First-principles data

transition-state theory on r2SCAN+rVV10 predicts that the reaction CCTBA → Co2(CO)5(C6H10)* + CO (CCTBA = dicobalt hexacarbonyl tert-butylacetylene) on amorphous SiO2 with 4.1 OH per nm² (1.45 nm² cell, gas at 10 Pa) (remark: this method missed its lab check on sticking probabilities; a lower path may exist; one patch of a glass that a learned potential made; the saddle may be that of another motion; the slab has a lower form) has a log10 of the net rate per site in s⁻¹ at 150 °C, ignoring competing reactions of -10.7, a log10 of the net rate per site in s⁻¹ at 250 °C, ignoring competing reactions of -8.7, a log10 of the net rate per site in s⁻¹ at 350 °C, ignoring competing reactions of -7.4 and a log10 of the net rate per site in s⁻¹ at 450 °C, ignoring competing reactions of -6.4.
transition-state theory on rev-vdW-DF2//r2SCAN+rVV10 predicts that the reaction [CH2O3S]H* + RuO4 → [CH2O3S]ORuO2(OH)* at a full inhibitor layer of methanesulfonic acid (bound by MeSO3H + NH2* → CH3SO3* + NH3; 3.4 per nm²), less one molecule per cell, on amorphous Si3N4 with 4.3×10¹⁴ cm⁻² NH2 and 4.3×10¹⁴ cm⁻² NH (1.16 nm² cell, gas at 10 Pa) (remark: not checked against measurements; an unconfirmed saddle; its edge-sharing tetrahedra may be unusually reactive; one patch of a glass that a learned potential made; the slab has a lower form; with estimated vibrations) has a log10 of the net rate per site in s⁻¹ at 150 °C, ignoring competing reactions of -8.5, a log10 of the net rate per site in s⁻¹ at 250 °C, ignoring competing reactions of -7.0 and a log10 of the net rate per site in s⁻¹ at 350 °C, ignoring competing reactions of -7.4.